- Na3PdCr2S6 (space group C2/m): r2SCAN shortest Pd–S bond length 2.39 Å, shortest Cr–S bond length 2.41 Å, shortest Na–S bond length 2.81 Å